First-principles data

formula	space group	case	method	remark	Bader charge of Ge (ground state) [e]
diamond-cubic Ge	Fd-3m	interstitial C, at the measured lattice, charge 0, atom: Ge with 1 C at 1.85 Å and 2 Ge at 2.38 to 2.39 Å, 1.8 Å from the defect	r2SCAN	the ground state's spin is unsure	0.49